First-principles data

MgCdHgS3 (P3m1)
functional: PBEsol
C13: 42.13 GPa
C33: 91.58 GPa
C44: 14.60 GPa
Poisson's ratio from the Hill-averaged bulk and shear moduli: 0.370
longitudinal acoustic velocity (polycrystalline average): 4.078 km/s
transverse wave speed c_T in a polycrystalline solid: 1.850 km/s

NbRuPtIr (P4mm)
functional: PBEsol
C13: 199.6 GPa
C33: 453.7 GPa
C44: 103.7 GPa
directionally averaged bare plasma frequency: 5.406 eV
basal-plane Drude plasma energy ħω_p: 6.168 eV
Drude plasma energy ħω_p along the c axis: 3.403 eV

WNb₃ (P4/mmm)
functional: PW91
C13: 152.6 GPa
C33: 289.2 GPa
C44: 28.26 GPa
Poisson's ratio from the Hill-averaged bulk and shear moduli: 0.409
longitudinal acoustic velocity (polycrystalline average): 4.828 km/s
transverse wave speed c_T in a polycrystalline solid: 1.891 km/s

TaMoN₂ (P6̄m2)
functional: r²SCAN
C13: 219.3 GPa
C33: 742.1 GPa
C44: 153.0 GPa
Poisson's ratio from the Hill-averaged bulk and shear moduli: 0.270
longitudinal acoustic velocity (polycrystalline average): 7.126 km/s
transverse wave speed c_T in a polycrystalline solid: 4.000 km/s

GaYN₂ (P4̄m2)
functional: PBEsol
C13: 119.0 GPa
C33: 171.3 GPa
C44: 26.51 GPa
Poisson's ratio from the Hill-averaged bulk and shear moduli: 0.390
longitudinal acoustic velocity (polycrystalline average): 5.797 km/s
transverse wave speed c_T in a polycrystalline solid: 2.465 km/s

MoPdSi2 (P4/mmm)
functional: PBEsol
C13: 137.9 GPa
C33: 318.4 GPa
C44: 15.94 GPa
Poisson's ratio from the Hill-averaged bulk and shear moduli: 0.416
longitudinal acoustic velocity (polycrystalline average): 5.606 km/s
transverse wave speed c_T in a polycrystalline solid: 2.121 km/s

Ir₂RhAg (P3m1)
functional: r²SCAN
C13: 135.0 GPa
C33: 384.0 GPa
C44: 55.67 GPa
directionally averaged bare plasma frequency: 7.176 eV
basal-plane Drude plasma energy ħω_p: 7.805 eV
Drude plasma energy ħω_p along the c axis: 5.712 eV

HfTiCN (P4/mmm)
functional: r²SCAN
C13: 112.2 GPa
C33: 540.8 GPa
C44: 184.5 GPa
directionally averaged bare plasma frequency: 5.999 eV
basal-plane Drude plasma energy ħω_p: 5.967 eV
Drude plasma energy ħω_p along the c axis: 6.062 eV